Cu<sub>5</sub>Te<sub>4</sub> (space group Pmm2, No. 25); DFT (r2SCAN); net magnetic moment μ 0.0 μB per atom
RbTeO3 (space group Fm-3m); DFT (r2SCAN); bulk modulus B<sub>0</sub> 141 GPa
Zn<sub>2</sub>Si<sub>5</sub>O<sub>12</sub> (space group P2<sub>1</sub>2<sub>1</sub>2<sub>1</sub>, No. 19); DFT (r2SCAN); density 3.03 g/cc; E<sub>compound</sub> − E<sub>competing</sub> phases 17 meV atom⁻¹; atomisation energy per atom 5.90 eV per atom
LiWSbO<sub>6</sub> (space group R3, No. 146); DFT (r2SCAN); hydrostatic piezoelectric coefficient d<sub>h</sub> 0.1 pC/N; minimum principal strain per unit electric field along the polar axis -1.4 pC/N; largest shear piezoelectric strain constant 9.9 pC/N; maximum thickness-shear electromechanical coupling coefficient k² 3.7 %